Calculated properties

GGA-PBEsol run on InCuBe2S4 (I-42m) finished: bulk modulus = 87 GPa
PET-MAD-S 1.6+D3(BJ) (machine-learned potential) run on HgI2Br (P1) finished: bulk modulus = 10 GPa
GGA-PBEsol run on VAl3Fe6Si2 (Cmmm) finished: bulk modulus = 230 GPa
PET-MAD-S 1.6 (machine-learned potential) run on RbScCdF6 (P312) finished: bulk modulus = 31 GPa
PET-OMat-S (machine-learned potential) run on Ga4Au2YCa (Amm2) finished: bulk modulus = 73 GPa
MACE-MPA-0 (machine-learned potential) run on CuScMg (P-62m) finished: bulk modulus = 64 GPa
GGA-PBEsol run on Ga3AsBi2 (Cmc21) finished: bulk modulus = 49 GPa
PET-MAD-S 1.6 (machine-learned potential) run on Bi2PS (R-3m) (remark: doubtful: it relaxed to a cell whose proportions differ from the given one's by over 8%) finished: bulk modulus = 64 GPa
GGA-PBEsol run on CdZnLa2Cs2Se6 (Amm2) finished: bulk modulus = 22 GPa
GGA-PBEsol run on BaSrCu (I4mm) finished: bulk modulus = 19 GPa
SevenNet-0 (machine-learned potential) run on AlNi4ZnP (P4/mmm) finished: bulk modulus = 163 GPa
GGA-PBEsol run on AgCu2Ir2 (C2/m) (remark: doubtful: it relaxed to a cell whose proportions differ from the given one's by over 8%) finished: bulk modulus = 218 GPa
GGA-PBEsol run on Ir3Rh3V2 (P-6m2) finished: bulk modulus = 322 GPa
GGA-PBEsol run on MoNb4Si (Cmmm) finished: bulk modulus = 198 GPa
GGA-PBEsol run on Al4NP2As (P-4m2) finished: bulk modulus = 98 GPa
GGA-PBEsol run on BaCu2 (P6/mmm) finished: bulk modulus = 46 GPa